DFT results

When cadmium zinc telluride (CdZnTe2) in P3m1 (+1.5% biaxial strain in the (0001) plane) is calculated with WC, the m_e* is 0.05 m₀.